Simulation summary

Crystal	Space group	System	Theory	Remark	ΔE vs. the undeformed cell [meV atom⁻¹]
CaPt2GaPb	P4/nmm	-2.4% biaxial strain in the (001) plane	GGA-PBEsol	doubtful	6.563